[DFT (LDA)] TiSn3SSe7 (P3m1), -1.5% biaxial strain in the (0001) plane: computed energy gap = 0.0 eV